Simulation summary

Task: estimate the r2SCAN+U result for the lithium uranium plutonium fluoride Li2UPuF8 in No. 82.
Answer: mean Bader charge (Li) 0.92 e, mean Bader charge (U) 2.40 e, mean Bader charge (Pu) 2.35 e and mean Bader charge (F) -0.82 e

Task: estimate the r2SCAN+rVV10 result for the barium silver iridium bromide BaAg2IrBr8 in No. 2.
Answer: nearest neighbours (Ir–Br) 2.46 Å, nearest neighbours (Ag–Br) 2.68 Å and nearest neighbours (Ba–Br) 3.22 Å

Task: estimate the r2SCAN shifted to the HSE06 gap result for Tl2BaCeF8 in Pmmm.
Answer: refractive index at 589 nm (along a) 1.88, refractive index at 589 nm (along b) 2.02 and refractive index at 589 nm (along c) 1.90

Q: What does r2SCAN meta-GGA give for Li2EuSiS4 in I-42m?
A: The nearest neighbours (Si–S) is 2.13 Å, the nearest neighbours (Li–S) is 2.45 Å and the nearest neighbours (Eu–S) is 3.07 Å.

Experiment gives PbSe (Fm-3m) a hole mass of 0.34 m_e (weighted average).
Task: estimate the HSE06 + spin-orbit coupling result for rock-salt lead selenide.
Answer: electron density of states mass 0.14 m_e, effective density of conduction states at 300 K 1.3e+18 per cm³, hole mass 0.072 m_e, hole density of states mass 0.15 m_e and effective density of valence states at 300 K 1.4e+18 per cm³

Q: What does r2SCAN meta-GGA give for the thorium manganese germanide ThMn2Ge2 in No. 139?
A: The states at Fermi level with spin-orbit coupling is 0.26 per eV per atom.

Q: What does r2SCAN+rVV10 shifted to the HSE06 gap give for the sodium lithium cerium chloride NaLiCeCl6 in No. 163?
A: The onset of direct absorption at 1 per μm is 3.33 eV, the calculated onset above band gap is 0.15 eV, the onset of direct absorption at 10 per μm is 3.38 eV, the direct absorption at 589 nm is 0.00 per μm and the efficiency of an ideal solar cell 0.5 μm thick by direct absorption is 2.3 %.

Task: estimate the r2SCAN meta-GGA result for the yttrium molybdenum nitride Y3Mo2N6 in No. 139.
Answer: resistivity times mean free path along worst axis 94.9 ×10⁻¹⁶ Ω m²